β-Na2S2 (P63/mmc, hexagonal) | r²SCAN | ⟨q_Bader⟩(Na): 0.86 e | ⟨q_Bader⟩(S): -0.86 e
Sr11Ca (P4/mmm, tetragonal) | r²SCAN | ⟨q_Bader⟩(Sr): 0.12 e | ⟨q_Bader⟩(Ca): -1.29 e
RhPt2Zn3 (P4/mmm, tetragonal) | r²SCAN | ⟨q_Bader⟩(Rh): -0.48 e | ⟨q_Bader⟩(Pt): -0.67 e | ⟨q_Bader⟩(Zn): 0.61 e
YNiGa (Pnma, orthorhombic) | r²SCAN | ⟨q_Bader⟩(Y): 1.62 e | ⟨q_Bader⟩(Ni): -1.01 e | ⟨q_Bader⟩(Ga): -0.61 e
Fr3BrF2 (Immm, orthorhombic) | r²SCAN+rVV10 | ⟨q_Bader⟩(Fr): 0.88 e | ⟨q_Bader⟩(Br): -0.84 e | ⟨q_Bader⟩(F): -0.90 e
Au3Al (Pmmn, orthorhombic) | r²SCAN | ⟨q_Bader⟩(Au): -0.60 e | ⟨q_Bader⟩(Al): 1.79 e
PaIBr (C2/m) | r²SCAN+rVV10 | ⟨q_Bader⟩(Pa): 1.24 e | ⟨q_Bader⟩(I): -0.58 e | ⟨q_Bader⟩(Br): -0.66 e
Y2FeNi3P4 (P-4m2, tetragonal) | r²SCAN | ⟨q_Bader⟩(Y): 1.76 e | ⟨q_Bader⟩(Fe): 0.26 e | ⟨q_Bader⟩(Ni): -0.16 e | ⟨q_Bader⟩(P): -0.82 e
C10H10N2O4 (P21/c, monoclinic) | r²SCAN+rVV10 | ⟨q_Bader⟩(C): 0.66 e | ⟨q_Bader⟩(H): 0.05 e | ⟨q_Bader⟩(O): -1.17 e | ⟨q_Bader⟩(N): -1.20 e
Mo2Mn3Ni (P63/mmc, hexagonal) | r²SCAN | ⟨q_Bader⟩(Mo): 0.22 e | ⟨q_Bader⟩(Mn): 0.10 e | ⟨q_Bader⟩(Ni): -0.74 e
Au2(Se2O5)(SeO3)2 (C2/c, monoclinic) | r²SCAN | ⟨q_Bader⟩(Au): 1.31 e | ⟨q_Bader⟩(Se): 2.08 e | ⟨q_Bader⟩(O): -0.99 e
Hf3Ir2Zn (Cmmm) | r²SCAN | ⟨q_Bader⟩(Hf): 1.60 e | ⟨q_Bader⟩(Ir): -2.04 e | ⟨q_Bader⟩(Zn): -0.73 e
CaPd5In7 (Imm2, orthorhombic) | r²SCAN | ⟨q_Bader⟩(Ca): 1.41 e | ⟨q_Bader⟩(Pd): -0.65 e | ⟨q_Bader⟩(In): 0.26 e
ZrFe4B (P6/mmm, hexagonal) | r²SCAN | ⟨q_Bader⟩(Zr): 1.62 e | ⟨q_Bader⟩(Fe): -0.20 e | ⟨q_Bader⟩(B): -0.82 e
Zr7Bi4 (C2/m, monoclinic) | r²SCAN | ⟨q_Bader⟩(Zr): 0.90 e | ⟨q_Bader⟩(Bi): -1.58 e
Li2DyTmSe4 (P2/m, monoclinic) | r²SCAN | ⟨q_Bader⟩(Li): 0.91 e | ⟨q_Bader⟩(Dy): 1.88 e | ⟨q_Bader⟩(Tm): 1.91 e | ⟨q_Bader⟩(Se): -1.40 e
Li8NpTe6 (R-3, rhombohedral) | r²SCAN+rVV10 | ⟨q_Bader⟩(Li): 0.88 e | ⟨q_Bader⟩(Np): 1.74 e | ⟨q_Bader⟩(Te): -1.47 e
Sc12Co5Te (Immm) | r²SCAN | ⟨q_Bader⟩(Sc): 1.20 e | ⟨q_Bader⟩(Co): -2.53 e | ⟨q_Bader⟩(Te): -1.79 e
ordered Rb2Te0.8S0.2 (I4/m, tetragonal) | r²SCAN+rVV10 | ⟨q_Bader⟩(Rb): 0.76 e | ⟨q_Bader⟩(Te): -1.51 e | ⟨q_Bader⟩(S): -1.56 e
SrFeB (P4/nmm, tetragonal) | r²SCAN+rVV10 | ⟨q_Bader⟩(Fe): 0.06 e | ⟨q_Bader⟩(B): -0.91 e
La2Ni3RuAs4 (P-4m2, tetragonal) | r²SCAN | ⟨q_Bader⟩(La): 1.56 e | ⟨q_Bader⟩(Ni): -0.12 e | ⟨q_Bader⟩(Ru): -0.37 e | ⟨q_Bader⟩(As): -0.59 e
SrLaAgSi3 (Fmmm, orthorhombic) | r²SCAN | ⟨q_Bader⟩(Sr): 1.37 e | ⟨q_Bader⟩(La): 1.51 e | ⟨q_Bader⟩(Ag): -0.79 e | ⟨q_Bader⟩(Si): -0.70 e
C9H6O3W (P21/m, monoclinic) | r²SCAN+rVV10 | ⟨q_Bader⟩(W): 1.48 e | ⟨q_Bader⟩(H): 0.12 e | ⟨q_Bader⟩(C): 0.16 e | ⟨q_Bader⟩(O): -1.23 e
Y3InSe2 (Immm, orthorhombic) | r²SCAN+rVV10 | ⟨q_Bader⟩(Y): 1.67 e | ⟨q_Bader⟩(In): -1.87 e | ⟨q_Bader⟩(Se): -1.58 e
V2CoPtH (P4/mmm, tetragonal) | r²SCAN | ⟨q_Bader⟩(V): 1.09 e | ⟨q_Bader⟩(Co): -0.01 e | ⟨q_Bader⟩(Pt): -1.59 e | ⟨q_Bader⟩(H): -0.57 e
ScNb2Pt9 (P4/mmm) | r²SCAN | ⟨q_Bader⟩(Sc): 1.73 e | ⟨q_Bader⟩(Nb): 1.69 e | ⟨q_Bader⟩(Pt): -0.57 e
C6H12O4 (P2/c, monoclinic) | r²SCAN+rVV10 | ⟨q_Bader⟩(C): 0.29 e | ⟨q_Bader⟩(H): 0.05 e | ⟨q_Bader⟩(O): -0.59 e
Ba2Pd4Ge3Sb (P-4m2, tetragonal) | r²SCAN | ⟨q_Bader⟩(Ba): 1.28 e | ⟨q_Bader⟩(Pd): -0.61 e | ⟨q_Bader⟩(Ge): -0.03 e | ⟨q_Bader⟩(Sb): -0.04 e
Co2AlSi2 (P-3m1, trigonal) | r²SCAN | ⟨q_Bader⟩(Co): -1.35 e | ⟨q_Bader⟩(Al): 2.16 e | ⟨q_Bader⟩(Si): 0.27 e
C12H10N2O4SZn (C2/c, monoclinic) | r²SCAN+rVV10 | ⟨q_Bader⟩(N): -1.36 e | ⟨q_Bader⟩(H): 0.11 e | ⟨q_Bader⟩(Zn): 1.33 e | ⟨q_Bader⟩(C): 0.16 e | ⟨q_Bader⟩(O): -1.41 e | ⟨q_Bader⟩(S): 4.05 e
Ag2MnGeTe4 (I-42m, tetragonal) | r²SCAN+rVV10 | ⟨q_Bader⟩(Ag): 0.13 e | ⟨q_Bader⟩(Mn): 0.96 e | ⟨q_Bader⟩(Ge): 0.48 e | ⟨q_Bader⟩(Te): -0.42 e
HfNbC (Pmn21, orthorhombic) | r²SCAN | ⟨q_Bader⟩(Hf): 1.36 e | ⟨q_Bader⟩(Nb): 0.84 e | ⟨q_Bader⟩(C): -2.20 e